r²SCAN with HSE06 band edges run on PbZrO3 (Pbam), Ag on Pb's site, on the 4h site with 8 O neighbours at a mean 2.73 Å (remark: a charge may not be stable; this method missed its lab check) finished: lowest stable charge = -3 e
r²SCAN+rVV10 run on InMe3 adsorbed on amorphous SiO2 with 4.1 Si-CH3 per nm², coverage 0.69 per nm², reacted: split into InC2H6 (on O) and CH3 (on Si), 1 In-C bond opened (remark: not checked against measurements; one small patch, and a learned potential made the glass; other products may be lower) finished: reactive adsorption energy from the gas (negative if exothermic) = -1.66 eV
dielectric-dependent range-separated hybrid r²SCAN run on Ge_Mo defect in a free-standing 2H-MoS2 monolayer finished: highest stable charge = 1 e, lowest stable charge = -2 e
r²SCAN on r²SCAN+rVV10 geometries run on bare RuAl (110) substrate, reacted SiH3(NiPr2) (split into C6H15NSi (on Al and Ru) and 2 × H (on Ru)), at a coverage of 1.00/nm² (remark: other products may be lower) finished: work function with the adsorbate = 3.70 eV
PBEsol ΔSCF on r²SCAN+rVV10 geometries run on bare alpha-Al2O3 (0001), N atom (bonded to H, N and C; donating an H bond to O) of intact adsorbed benzotriazole, at a coverage of 0.73/nm² (remark: not checked against measurements) finished: core-level N 1s binding-energy shift (relative to N bonded to H, C and N in gaseous benzotriazole) = -1.08 eV
LDA run on wurtzite GaN with Zn on 12.5% of the cation sites and Si on 12.5% of the cation sites, stress-free, one quasi-random Ga36Zn6Si6N48 cell (remark: not checked against measurements) finished: lattice constant a = 3.131 Å, lattice constant c = 5.109 Å
ωB97X-D3(BJ) run on reactant complex of the gas-phase ligand exchange Cu(iPr-amd) + BH3 → CuH + BH2N(C(CH3)(NCH(CH3)2))(CH(CH3)2), singlet; iPr-amd: N,N'-diisopropylacetamidinate finished: entropy at 298 K and 1 bar relative to the separated reactants = -142.8 J/(mol K), Cu-B distance (additional bond between the two reactants) = 1.96 Å, Cu-B Mayer bond order (additional bond between the two reactants) = 0.66, total Hirshfeld charge on the first reactant's atoms = 0.20 e
ωB97M-V//ωB97X-D3(BJ) run on gas-phase bond cleavage in IrOCl3⁻ yielding IrOCl2 + Cl⁻ (remark: not checked against measurements; a ground state's spin is unsure) finished: dissociation energy at 0 K = 2.28 eV
rev-vdW-DF2 run on Al(CH3)3 on the Al/Ni-terminated (110) surface of NiAl at an initial CO coverage of 8.5 nm⁻², lateral cell area: 0.94 nm² (remark: this method missed its lab check on clean surfaces; it may split as it lands; it binds differently on the clean surface) finished: change in adsorption energy from the clean surface (positive if weaker) = 0.52 eV
r2SCAN run on amorphous In-Ga-Zn-O (In:Ga:Zn = 1:1:4), O atom (bonded to 3 Zn; to 4 Zn without the defect; 1.81 Å from the defect) at interstitial H (charge -1; as a hydroxyl; nearest metals Zn at 2.2 Å, Zn at 2.7 Å, In at 2.7 Å, Zn at 2.7 Å and Zn at 2.8 Å) (remark: such values missed their lab check; a learned potential made the glass; it may ionize in a larger cell; metals trap two of the electrons, and in HSE06 such forms are almost never as stable as charge +1) finished: quadrupole coupling C_Q of ¹⁷O = 3.73 MHz, field-gradient asymmetry η = 0.72
rev-vdW-DF2 run on the reaction Rh(C2H5)(PF3)2* → Rh(PF3)2* + C2H5* on Rh(111) (remark: this method missed its lab check) finished: activation barrier from the adsorbed reactant = 0.47 eV
r2SCAN run on N on O's site in amorphous In-Zn oxide (In:Zn = 1:2), at an O site originally bonded to Zn at 1.93 Å, Zn at 2.07 Å, Zn at 2.07 Å, Zn at 2.15 Å, Zn at 2.16 Å, Fermi level at the conduction band minimum, against ½N2 and ½O2 (remark: a learned potential made the glass; not checked against measurements, and a related check on crystals missed; a single hole may be bound too weakly; one site in one model) finished: formation energy (charge 0) = 4.25 eV
a collision-limit estimate on ωB97M(2)//PBE0-D3(BJ) run on gas-phase reaction HfCl3(O2CH) → HfCl3 + O2CH (remark: not checked against measurements) finished: log10 of an upper bound on the high-pressure rate constant in s⁻¹ (200 °C) = -41.1, log10 of an upper bound on the high-pressure rate constant in s⁻¹ (300 °C) = -30.6, log10 of an upper bound on the high-pressure rate constant in s⁻¹ (400 °C) = -23.3
HISS run on H_i defect in amorphous In-Ga-Zn oxide, cation ratio In:Ga:Zn = 4:2:3, averaged across sites (remark: a learned potential made the glass; leaves out levels buried in the valence band, so may be too shallow) finished: filled Kohn-Sham level of H relative to the conduction band minimum (charge -1) = -2.60 eV
RPBE on rescaled rev-vdW-DF2 geometries run on B diffusion toward the bulk at the Pt(111) surface, 2.1 × 10¹⁴ B atoms/cm², migration from the most favorable site no deeper than 2.15 Å to the most favorable one 2.15–4.3 Å deep (remark: not checked against measurements) finished: overall barrier (without zero-point energy) = 1.90 eV
ωB97M-V//ωB97X-D3(BJ) run on gas-phase reaction Ru(cyclo[CHCHCHCHN])(EtCp) + Si(OH)(NH2)3 → Ru(cyclo[CHCHCHCHN])(OSi(NH2)3) + EtCpH, second reactant: a molecular model of a silanol on nitride; surface modeled: silicon nitride; EtCpH: 1-ethylcyclopentadiene (remark: not checked against measurements; the new group bends back onto the metal, which a surface may not allow) finished: reaction enthalpy at 298 K = 200.9 kJ/mol, Gibbs energy of reaction at 100 °C and 1 bar = 197.6 kJ/mol, Gibbs energy of reaction at 200 °C and 1 bar = 197.4 kJ/mol, Gibbs energy of reaction at 300 °C and 1 bar = 197.5 kJ/mol, Gibbs energy of reaction at 400 °C and 1 bar = 197.7 kJ/mol
r²SCAN+rVV10 run on BF3 on the bare CoSi2(111) surface, terminated by a complete Si-Co-Si trilayer, coverage 0.91 per nm², reacted: split into BF2 (on Co) and F (on Si), 1 B-F bond opened (remark: not checked against measurements; other products may be lower) finished: reactive adsorption energy from the gas (negative if exothermic) = -0.50 eV
CCSD(T)//PBE0-D3(BJ) run on the gas-phase reaction TiI(OMe)3 → TiI(OMe)2 + OMe (remark: not checked against measurements) finished: bond dissociation enthalpy at 298 K = 403.8 kJ/mol
RPBE//rev-vdW-DF2 run on reaction Mo(PhEt)2* + O* → Mo(PhEt)* + cyclo[C(CH2CH3)(O)CHCHCHCHCH]* on Mo(110) precovered with 4.6 O per nm², 1.75 nm² cell, PhEt: ethylbenzene (remark: only an estimate, as no saddle converged) finished: activation barrier from the separately adsorbed reactants = 1.35 eV
HSE06 ΔSCF on r²SCAN+rVV10 geometries run on bare (100)-oriented silicon surface with asymmetric dimers in a primitive (2×2) pattern, N atom (bonded to 2 C and Zr) of intact adsorbed ZrCp(NMe2)3, at a coverage of 0.85/nm² (remark: not checked against measurements; partly dissociated, with a bond stretched by over 18%) finished: core-level N 1s binding-energy shift (relative to N bonded to 2 C and Zr in gaseous ZrCp(NMe2)3) = 0.25 eV
one-shot HSE06 on r²SCAN+rVV10 orbitals and geometries run on a free-standing (101) film of 3 cation layers cut from tetragonal (P42/nmc) Hf0.5Zr0.5O2, indexed on a 3.6 × 3.6 × 5.2 Å cell, Hf and Zr in alternate planes, bare (remark: not checked against measurements; it may have no barrier to the lower form; only metastable; the k-mesh can miss a band edge) finished: ionisation energy (face with the higher vacuum level) = 7.91 eV, ionisation energy (face with the lower vacuum level) = 7.87 eV, electron affinity (face with the higher vacuum level) = 2.25 eV, electron affinity (face with the lower vacuum level) = 2.20 eV, calculated band gap (counting any surface states) = 5.66 eV
r²SCAN+rVV10 run on bilayer of WSSe (S-W-Se from the bottom) on WSSe (Se-W-S from the bottom) with its upper layer shifted 5/12 of the cell's long diagonal from AbA AbA stacking, sites lettered from the bottom, anions in capitals, AbA BcB is at 1/3 (remark: not checked against measurements) finished: energy relative to AbA BcB stacking = 8.68 meV per unit cell, interlayer spacing between the facing atomic planes = 3.149 Å, electrostatic potential step (vacuum above minus below) = -41.4 mV
B2GP-PLYP-D3(BJ)//ωB97X-D3(BJ) run on gas-phase dissociative ionization e⁻ + AlMe(iPr) → AlMe + iPr⁺ + 2 e⁻ (remark: not checked against measurements) finished: thermochemical threshold energy at 0 K = 8.75 eV
r²SCAN+rVV10 run on hexafluorobutadiene adsorbed on a free monolayer of h-BN, adsorbed without dissociation, 0.74/nm² finished: shortest nonbonded distance from adsorbate C to surface B = 3.17 Å
ωB97M-V//ωB97X-D3(BJ) run on the gas-phase dissociation SiH3SiH⁻ → SiH + SiH3⁻ (remark: not checked against measurements) finished: dissociation energy at 0 K = 2.75 eV
r²SCAN+rVV10 on r²SCAN geometries run on Al (Fm-3m), cleavage fracture on a (111) plane decorated with Nb_Al substitutional defects, Γ_Nb = 3.63 nm⁻² (1 per 4 primitive 2D cells), cell charge q = 0, cleaved between atomic planes spaced by 2.30 Å (remark: not checked against measurements) finished: relaxed work of separation (both faces together) = 2.40 J/m²
LAK run on L12 TaIr3 (remark: not checked against measurements) finished: product ρλ of resistivity and mean free path (constant mean free path) = 14.6 ×10⁻¹⁶ Ω m²
r²SCAN with a full core hole run on amorphous In-Ga-Zn oxide (In:Ga:Zn = 5:1:6), O atom (neighbours In at 2.05 Å (which has 5 O), In at 2.15 Å (5 O), In at 2.31 Å (6 O), In at 2.54 Å (6 O); 2.59 Å from the defect) at an O vacancy (charge +2; the missing O was bonded to 3 In and 1 Zn; nearest metals In at 2.4 Å, In at 2.5 Å, Zn at 2.7 Å, In at 2.9 Å and Zn at 3.1 Å), 1 eV broadening, energy scale calibrated to ZnO's measured peak (remark: such values missed their lab check; a learned potential made the glass) finished: onset of the O K-edge absorption (where the cross-section reaches 0.25 Mb) = 530.47 eV, centroid of the O K-edge absorption (over 528 to 548 eV) = 537.74 eV, peak energy of the O K-edge absorption (1st of 2 peaks) = 533.2 eV, peak energy of the O K-edge absorption (2nd of 2 peaks) = 537.8 eV
r2SCAN run on rutile SnO2, hydrogen interstitial (H_i), defect charge of +1 (remark: such values missed their lab check, which had only other elements) finished: initial-state Sn 3d binding-energy shift from the perfect crystal (one atom 2.4 Å from the defect's centre) = 0.56 eV, initial-state Sn 3d binding-energy shift from the perfect crystal (mean over 2 atoms 2.6 Å from the defect's centre) = 0.63 eV, initial-state Sn 3d binding-energy shift from the perfect crystal (one atom 2.7 Å from the defect's centre) = 0.37 eV, initial-state Sn 3d binding-energy shift from the perfect crystal (mean over 2 atoms 3.3 Å from the defect's centre) = 0.31 eV
r²SCAN + Kubo-Greenwood on PBEsol geometries run on Al3Ni (Pnma), atomic site-swapping disorder, chemical long-range order 0.75 on a scale from 0 for random to 1 for ordered, stationary atoms, mean over directions (remark: not checked against measurements) finished: residual resistivity = 63.0 μΩ cm
r2SCAN run on 4H-SiC, phosphorus–fluorine defect pair (P_Si–F_i), 4H polytype, 0 charge state, Si site with 4 C neighbors at 1.88–1.89 Å (remark: such values missed their lab check) finished: initial-state C 1s binding-energy shift from the perfect crystal (one atom 2.8 Å from the defect's centre) = -0.18 eV, initial-state C 1s binding-energy shift from the perfect crystal (one atom 2.9 Å from the defect's centre) = 0.89 eV, initial-state Si 2p binding-energy shift from the perfect crystal (one atom 3.1 Å from the defect's centre) = 0.11 eV, initial-state C 1s binding-energy shift from the perfect crystal (mean over 2 atoms 3.3 Å from the defect's centre) = -0.46 eV, initial-state Si 2p binding-energy shift from the perfect crystal (one atom 4.0 Å from the defect's centre) = 0.19 eV
RPBE//rev-vdW-DF2 run on HCO_ad → CH_ad + O_ad on RhSi(011) (MnP-type, Si-terminated, axes b < a < c) finished: activation barrier from the adsorbed reactant = 1.26 eV